HISS predicts that La3SmN4 (space group Pm-3m) (remark: doubtful: the run may have ended in a false, metastable or unconverged electronic or spin state) has a maximum local spin moment of 5.109 Bohr magnetons.
r²SCAN predicts that a neutral O interstitial in Mg2Pt6B (space group P4/mmm) (36-atom cell) has an average DOS within approximately ±0.4 eV of the Fermi level of 0.556 states/eV per atom.
vdW-DF3-opt2 gives Ti$_{4}$SiCN (space group Cmc2$_{1}$, no. 36) (remark: doubtful: it includes the strain energy of another functional's geometry) an E$_{f}$ of -1.17 eV per atom.
GGA-PBEsol predicts that the (100) surface of Cu$_{2}$HfSi$_{2}$ (space group I4/mmm, no. 139) (film 7.4 angstroms in thickness) has an average DOS within approximately ±0.2 eV of the Fermi level of 0.517 states/eV per atom.
PET-OMat-S (machine-learned potential) predicts that PtCs$_{2}$Cl$_{2}$Br$_{2}$ (space group Pmm2, no. 25) has a compression modulus of 8 GPa.
r²SCAN gives NiCoFeMn (space group I$\bar{4}$m2, no. 119) an average DOS within approximately ±0.2 eV of the Fermi level of 0.957 states/eV per atom, an average band velocity magnitude at E$_{F}$ of 2.505 10⁵ m/s, a spin polarization near the Fermi level of -61.08 % and a maximum local spin moment of 3.272 Bohr magnetons.
HSE gives W at the Ta position in TaLiNa$_{2}$S$_{4}$ (space group P$\bar{4}$2m, no. 111) (site fraction 1/4) a calculated widest band gap in the vicinity of the Fermi level of 2.423 eV, a calculated ε(lowest unoccupied) − ε(highest occupied) of 1.105 eV, a total spin magnetic moment of the cell of 1 Bohr magnetons and a maximum local spin moment of 0.663 Bohr magnetons.
GGA-PBEsol gives P at the O position (next to 2 Ca and 4 Sr) in ordered Sr$_{0.5}$Ca$_{0.5}$O (space group P4/mmm, no. 123) (site fraction 1/16) a total spin magnetic moment of the cell of 1 Bohr magnetons and a maximum local spin moment of 0.517 Bohr magnetons.
DFT-LDA gives the (110) surface of FeMn$_{2}$As (space group F$\bar{4}$3m, no. 216) (film 4.0 angstroms in thickness) (remark: doubtful: it includes the strain energy of another functional's geometry) a surface energy γ of 2.21 J/m².
PET-OMAD-S (machine-learned potential) gives neutral interstitial Ge in SnGe$_{11}$ (space group C222, no. 21) (24-atom host supercell, Sn-rich regime) a defect formation enthalpy ΔH$_{f}$ of 2.61 eV.
r²SCAN predicts that a slab cut parallel to the (001) plane of SnZr$_{3}$ (~10 Å thick, outermost Sn replaced by Ge) has an average DOS within approximately ±0.2 eV of the Fermi level of 1.188 states/eV per atom.
PBEsol+D3 gives a neutral Cu interstitial in Mg2Pb2S3Se (space group Pm) (32-atom cell) a calculated widest band gap in the vicinity of the Fermi level of 0.680 eV and a calculated ε(lowest unoccupied) − ε(highest occupied) of 0.000 eV.
HSE predicts that BiKSTe (space group R3m, no. 160) has a calculated VBM–CBM gap of 2.00 eV.
N12 predicts that the neutral Sr vacancy in Fe$_{2}$SrP$_{4}$ (space group I4/mmm, no. 139) (pure-element reservoirs, 28-atom supercell) (remark: doubtful: it includes the strain energy of another functional's geometry) has a defect formation enthalpy ΔH$_{f}$ of 3.22 eV.
r²SCAN predicts that the neutral Ba vacancy (7-fold site) in BiBa$_{4}$I$_{5}$ (space group Immm, no. 71) (30-atom supercell) has a total spin magnetic moment of the cell of 2 Bohr magnetons.
r2SCAN+D3(BJ) predicts that Te incorporated on the S sublattice (next to 3 Hf) in HfTaS₂Se₂ (space group P3m1) (site fraction 1/8) has a lattice constant a of 3.579 Å, a c of 12.36 Å, an avg. dopant–NN distance (3 neighbors) of 2.840 Å and a change in cell volume per atom of 3.149 %.